One impact of a neutral 50 eV Ar atom on fluorinated monoclinic HfO2(-111) at a coverage of 18.3 F nm⁻² (incident along the normal, on a line that passes 1.14 Å from F 1.0 Å above the top and 1.30 Å from Hf 0.5 Å below the top, slab at 0 K, at the moment of the greatest force on the projectile) was studied in r²SCAN (remark: not checked against measurements; one trajectory, not a mean), where its E_pot − E_pot(slab at rest, projectile at ∞) equals 21.88 eV.
One impact of a neutral 14 eV Ar atom on (0001) face of graphite (incident at 60° from the normal, on a line that passes 1.80 Å from C at the top and 0.95 Å from C at the top, slab at 0 K, at the moment of the greatest force on the projectile) was studied in r2SCAN+rVV10 on r2SCAN geometries (remark: not checked against measurements; one trajectory, not a mean), where its E_pot − E_pot(slab at rest, projectile at ∞) equals 2.84 eV.
Within r2SCAN+rVV10 on r2SCAN geometries, one impact of a neutral 50 eV Ar atom on (100)-oriented Si slab with a 2×1 reconstruction and every dimer atom singly terminated by Br (incident along the normal, on a line that passes 0.53 Å from Si 2.5 Å below the top and 1.39 Å from Si 3.8 Å below the top, slab at 0 K, at the moment of the greatest force on the projectile) (remark: not checked against measurements; one trajectory, not a mean) is found to have an E_pot − E_pot(slab at rest, projectile at ∞) of 24.25 eV.
Within r2SCAN+rVV10 on r2SCAN geometries, one impact of a neutral 14.3 eV Xe atom on Pt(111) without adsorbates (incident at 45° from the normal, on a line that passes 1.61 Å from Pt at the top and 0.84 Å from Pt at the top, slab at 0 K, at the moment of the greatest force on the projectile) (remark: not checked against measurements; one trajectory, not a mean) is found to have an E_pot − E_pot(slab at rest, projectile at ∞) of 3.56 eV.
One impact of a neutral 8 eV He atom on bare W(100) (incident along the normal, on a line that passes 1.81 Å from W at the top and 1.89 Å from W at the top, slab at 0 K, at the moment of the greatest force on the projectile) was studied in r²SCAN (remark: not checked against measurements; one trajectory, not a mean), where its E_pot − E_pot(slab at rest, projectile at ∞) equals 7.42 eV.
Within PBEsol on r2SCAN geometries, one impact of a neutral 15 eV Ar atom on rearranged form of amorphous SiO2 with F (incident along the normal, on a line that passes 0.56 Å from F 1.4 Å below the top and 0.92 Å from Si 2.3 Å below the top, slab at 0 K, at the moment of the greatest force on the projectile) (remark: not checked against measurements; one trajectory, not a mean; a learned potential made the glass) is found to have an E_pot − E_pot(slab at rest, projectile at ∞) of 5.09 eV.
One impact of a neutral 25 eV Ar atom on ML MoS2 (incident along the normal, aimed at a point 0.1 Å from the middle of the widest gap between the top atoms, on a line that passes 1.73 Å from S at the top and 1.87 Å from S at the top, slab at 0 K, at the moment of the greatest force on the projectile) was studied in r²SCAN (remark: not checked against measurements; one trajectory, not a mean), where its E_pot − E_pot(slab at rest, projectile at ∞) equals 11.10 eV.
Within r2SCAN+rVV10 on r2SCAN geometries, one impact of a neutral 25 eV Cl atom on Cu(111) without adsorbates (incident along the normal, on a line that passes 0.71 Å from Cu at the top and 1.90 Å from Cu at the top, slab at 0 K, at the moment of the greatest force on the projectile) (remark: not checked against measurements; one trajectory, not a mean) is found to have an E_pot − E_pot(slab at rest, projectile at ∞) of 10.65 eV.
Within r²SCAN, one impact of a neutral 25 eV Ar atom on restructured variant of non-crystalline Si3N4 carrying both NH and F (incident along the normal, on a line that passes 0.33 Å from H 1.0 Å below the top and 0.78 Å from N 1.8 Å below the top, slab at 0 K, at the moment of the greatest force on the projectile) (remark: not checked against measurements; one trajectory, not a mean; a learned potential made the glass) is found to have an E_pot − E_pot(slab at rest, projectile at ∞) of 8.04 eV.